Calculated properties

## AlN in the B4 (wurtzite) structure, (0001) film at -1% biaxial strain, single domain
r2SCAN+rVV10 results
remark: not checked against measurements
out-of-plane d<sub>33</sub>,f of a substrate-clamped film: 3.23 pm/V

## baddeleyite-type HfO<sub>2</sub>, Na substituting for Hf (NaHf), charge -2, spin 1/2, about C1 symmetry, nucleus: Hf with 7 O at 1.94 to 2.28 Å, 2.1 Å from the atom with the most spin
r2SCAN on HSE06 geometries results
remark: this charge is never the stable one; the isotropic part lacks core polarization
¹⁷⁷Hf isotropic hyperfine parameter a<sub>iso</sub>: -18.9 MHz
axial hyperfine constant b of hafnium-177 with A∥ = a + 2b: 1.52 MHz

## an intermediate of the gas-phase ligand exchange Co(acac)2 + AlH3 → CoH(acac) + AlH2(acac), quartet, with both the old and the new bonds; acac: acetylacetonate
PBE0-D3(BJ)//ωB97X-D3(BJ) results
remark: not checked against measurements
298 K enthalpy referenced to the isolated reactants: -133.5 kJ mol⁻¹

## low-density amorphous InGaZnO<sub>4</sub> (5.53 g/cm³), 13 O atoms (those within 4 Å of the defect) at an O vacancy (charge 0; the missing O was bonded to 2 In and 1 Ga; nearest metals Ga at 1.2 Å, In at 1.8 Å, In at 2.6 Å, Ga at 3.3 Å and Zn at 3.6 Å)
r2SCAN meta-GGA results
remark: not checked against measurements; a learned potential made the glass
initial-state contribution to the mean oxygen 1s binding-energy shift from the same atoms in the absence of the defect: -0.15 eV

## pristine W(110), reaction Mo(CO)6 → Mo(CO)6* (between the inhibitors) at a full inhibitor layer of (dimethylamino)trimethylsilane (bound by SiMe3(NMe2) → SiC5H14N* + ½ H2; 2.0 per nm²), 1.48 nm² cell
optB88-vdW//r2SCAN+rVV10 results
remark: not checked against measurements; the inhibitors move aside, over an unknown barrier
E(adsorbed products) − E(separated reactants): -3.03 eV

## adsorbed AsH<sub>3</sub> on clean TiN(100), coverage 0.86 per nm², intact
r2SCAN+rVV10 results
remark: the program warned about an electronic state
surface deformation energy: 0.04 eV
adsorbate contribution to the deformation energy: 0.02 eV
interaction term of the adsorption energy, with adsorbate and surface in their deformed geometries: -0.63 eV
nonlocal correlation contribution to the adsorption energy (dispersion): -0.21 eV
change in zero-point vibrational energy on adsorption: 0.04 eV
highest normal-mode wavenumber of the adsorbate in the harmonic approximation: 2198 cm^-1

## amorphous InGaO_x (In/Ga = 1/1), In atom (neighbours O at 2.05, 2.14, 2.16, 2.19, 2.22 and 2.24 Å; nearest metal Ga at 2.91 Å; 3.42 Å from the defect) at an O vacancy (charge +2; the missing O was bonded to 1 In and 2 Ga; nearest metals Ga at 1.8 Å, In at 2.3 Å, Ga at 2.7 Å, Ga at 2.8 Å and In at 3.2 Å)
r2SCAN meta-GGA results
remark: not checked against measurements; a learned potential made the glass; includes a lasting rearrangement of the glass; without the cell's charged background, about 0.2 eV higher per unit of positive charge; with the core hole its sign may differ
initial-state In 1s core-level binding energy shift relative to the In average in the defect-free film: -0.68 eV
In 1s binding energy shift without final-state effects, relative to the same atom in the absence of the defect: -0.44 eV

## dissociation of adsorbed N<sub>2</sub>H<sub>4</sub> into adsorbed NH<sub>2</sub>NH and H on Br-precovered Mo(110) (6.2 Br atoms per nm²), 1.12 nm² cell
rev-vdW-DF2 results
remark: not checked against measurements
reaction energy with each species adsorbed separately: -1.02 eV

## the gas-phase reaction RuBr3 → RuBr2 + Br
PBE0-D3(BJ) results
length of the Ru-Br bond to the dissociating ligand before dissociation: 2.340 Å
total Wiberg-Mayer bond order to the leaving ligand: 0.89
relaxed force constant of the bond that breaks: 218 N/m
total Bader charge of the departing ligand in the reactant complex: -0.36 e
D<sub>e</sub> (frozen fragment geometries): 281 kJ mol⁻¹

## CaZn<sub>2</sub>Al<sub>2</sub> (I4/mmm)
r2SCAN with spin–orbit coupling results
remark: not checked against measurements
ρλ along the a axis at constant λ: 11.4 ×10⁻¹⁶ Ω m²
ρ₀λ product along c (constant mean free path approximation): 12.7 ×10⁻¹⁶ Ω m²
product of bulk resistivity and electron mean free path, averaged over current directions, with constant mean free path: 11.8 ×10⁻¹⁶ Ω m²

## a-In-Ga-Zn-O (In:Ga:Zn = 3:1:2) containing an H_i defect, 168-atom sample no. 1
DD-PBE0 results
remark: a learned potential made the glass; the activation energy is too high, to judge by measurements
long-range E<sub>m</sub> from the lowest-energy site in the +1 charge state: 1.08 eV

## zincblende GaAs (F-43m), C substituting for Ga (CGa), charge -1, no free-carrier scattering, 1e20 defects/cm³
r2SCAN + T-matrix and Boltzmann transport results
remark: this method missed its lab check on dopants that give free carriers; the defect's scattering is probably a little low
lattice thermal conductivity κ<sub>L</sub> at 300 K including only the force-constant perturbation of the defect: 23.3 W/(m K)

## RhSi (Pnma)
PBEsol + defect scattering theory results
remark: not checked against measurements; this defect holds the excess only above a site fraction of about 7e-12 at 400 °C; only the initial slope, as a whole at.% may add far less
Δρ<sub>0</sub> per at.% excess Si, Si_Rh antisite-compensated, dilute limit: 164 μΩ cm

## wurtzite AlN doped with 25% In on the cation sites, with the dopants aligned in continuous columns along the c axis, stress-free, Al36In12N48 cell
r2SCAN+rVV10 results
ρ: 4.549 g cm⁻³
effective frequency of polar phonons polarised perpendicular to c: 609 cm^-1
effective frequency of polar phonons polarised along c: 559 cm^-1

## beta-Si<sub>3</sub>N<sub>4</sub>, O-C pair (O<sub>i</sub>–C<sub>N</sub>), charge +1, on the N site with 3 Si at 1.73 Å
r2SCAN meta-GGA results
remark: such values missed their lab check
N 1s binding energy shift relative to defect-free bulk in the initial-state approximation (single atom 2.7 Å from the defect centre): 0.58 eV
average change in nitrogen 1s binding energy from its perfect-crystal value for 2 atoms 2.8 Å from the defect center (initial-state approximation): 1.02 eV
average change in nitrogen 1s binding energy from its perfect-crystal value for 3 atoms 2.9 Å from the defect center (initial-state approximation): 0.63 eV
average change in nitrogen 1s binding energy from its perfect-crystal value for 2 atoms 3.0 Å from the defect center (initial-state approximation): 0.57 eV
average change in nitrogen 1s binding energy from its perfect-crystal value for 2 atoms 3.1 Å from the defect center (initial-state approximation): 0.64 eV
N 1s binding energy shift relative to defect-free bulk in the initial-state approximation (single atom 3.2 Å from the defect centre): 0.37 eV

## wurtzite AlN with B on 8.33% of the cation sites, (0001) film at +2% biaxial strain, one quasi-random Al44B4N48 cell
r2SCAN+rVV10 results
remark: not checked against measurements
basal-plane static dielectric constant at fixed strain: 8.69
static dielectric tensor component ε<sub>33</sub> at fixed strain: 9.93